{"compound": "BiSbTe3", "system": "free-standing 2D crystal, biaxially strained in plane by -1%", "method": "PBEsol+D3(BJ)", "E_strain [meV/atom]": 1.612, "average in-plane stress σ_2D (+ tensile, − compressive) [N/m]": -0.820}
{"compound": "Zn2In3AlO8", "space_group": "R-3m", "method": "DFT (PBE)", "remark": "doubtful: it includes the strain energy of another functional's geometry", "ΔE_f [eV atom⁻¹]": -1.68}
{"compound": "γ′-Fe4C", "space_group": "Pm-3m", "method": "SCAN", "remark": "doubtful: it includes the strain energy of another functional's geometry", "ΔE_f [eV atom⁻¹]": 0.12}
{"compound": "Pt3NiGe2Si2", "space_group": "No. 6", "method": "revTPSS", "remark": "doubtful: it includes the strain energy of another functional's geometry", "ΔE_f [eV atom⁻¹]": -0.57}